(100)-oriented La2Sc2Bi2P surface (I4/mmm), 4.8 Å slab by r²SCAN => E_vac − EF 2.94 eV
double perovskite strontium aluminum tantalate (Fm-3m), vanadium atom occupying a tantalum lattice site, 1 of 4 replaced by AM05 (remark: doubtful) => calculated widest DOS gap near the Fermi level EF 1.776 eV
Hf5Si3 (P6_3/mcm) by AM05 => density of states N(E) averaged over approximately EF ± 0.4 eV 0.485 states/eV per atom
Hg2ZnSe3 (P3m1), P_Se center (next to 4 Hg), 1 of 12 replaced by PET-MAD-S 1.6+D3(BJ) (machine-learned potential) => energy of substitution 1.07 eV
Hg3S2F2 (I2_13) by HSE => unit cell dimension a 8.310 Å; vs expt.: a = 8.14 Å (cubic)
(001)-oriented Au2Cu surface (I4/mmm), 17.2 Å slab by EAM (force field) => surface energy σ 1.15 J m⁻²
Cs2Hg3Ge2S8 (P-1) by HSE => calculated widest DOS gap near the Fermi level EF 2.968 eV, calculated energy gap between occupied and unoccupied states 2.968 eV
Y3Sc2AlIn2N8 (P2/m) by r²SCAN (remark: doubtful: the cell and its end members may not have kept one structure) => Y3Sc3In2N8–Y3Al3In2N8 mixing energy (P2/m endmembers as reference) 14.09 meV per atom
LiFeO3 (R-3), Mn substituting for Fe, 1 in 8 by HSE (remark: doubtful: it includes the strain energy of another functional's geometry) => energy of substitution -0.43 eV
BaLaFeNbO6 (I-4) by r²SCAN (remark: doubtful: the run may have ended in a false, metastable or unconverged electronic or spin state) => density of states N(E) averaged over approximately EF ± 0.4 eV 0.278 states/eV per atom, maximum spin magnetic moment on a single atom 3.701 μB
(100)-oriented Cs2GeI4 surface (I4/mmm), 8.7 Å slab by r²SCAN => electron affinity χ 3.71 eV
(101)-oriented Pd5Cu4 surface (I4/mmm), 10.1 Å slab by HSE03 (remark: doubtful: it includes the strain energy of another functional's geometry) => surface energy σ 1.52 J m⁻²
In3Ga2AlAs6 (Pm), neutral Ga_i center, 24-site supercell, all Δμ = 0 relative to the elemental phases by GGA-PBEsol (remark: doubtful) => formation energy E_f 1.91 eV
(001)-oriented MoAl surface (Fd-3m), 7.7 Å slab by r²SCAN => avg. NN distance rNN 2.654 Å, vertical distance between the film's topmost and bottommost nuclei 6.276 Å, shortest interatomic distance 2.627 Å
CaScZn4 (F-43m), Zr_Sc center, 1 of 4 replaced by r²SCAN => unit cell dimension a 7.536 Å, avg. dopant–NN distance (16 neighbors) 3.146 Å, relative change in volume per atom -0.193 %
Ag2CdSiSeTe3 (Cm) by PET-OMat-S+D3(BJ) (machine-learned potential) => bulk modulus B0 30 GPa
(101)-oriented BaAl2Ge2 surface (I4/mmm), 16.1 Å slab by r²SCAN => density of states N(E) averaged over approximately EF ± 0.2 eV 0.236 states/eV per atom
RuNi2Cu2Al5 (P4/mmm), (110) surface, 8.4 Å film by PET-OMat-S (machine-learned potential) => surface energy σ 1.46 J m⁻²
(010)-oriented Y6BSe3S2 surface (C2/m), 17.6 Å slab by r²SCAN => density of states N(E) averaged over approximately EF ± 0.2 eV 0.397 states/eV per atom
(100)-oriented melilite-type Ba2CuGe2O7 surface, 12.7 Å slab by r2SCAN+rVV10 => maximum spin magnetic moment on a single atom 0.682 μB
(100)-oriented Tl2ZnSnSe4 surface (I-42m), 12.0 Å slab by GGA-PBEsol => electron affinity χ 4.90 eV
Sc6ZrSe8 (I4/mmm), neutral V_Se center (6-fold site), cell size N_atoms = 30 by r²SCAN => density of states N(E) averaged over approximately EF ± 0.4 eV 0.571 states/eV per atom
vanadium aluminium carbide MAX phase, Ge_C center, 1 of 8 replaced by LDA => density of states N(E) averaged over approximately EF ± 0.4 eV 0.622 states/eV per atom
Cd3Hg2ZnTe6 (Pm), neutral Cd_Te center (site 1 of 6), 24-site supercell, all Δμ = 0 relative to the elemental phases by GGA-PBEsol => formation energy E_f 2.06 eV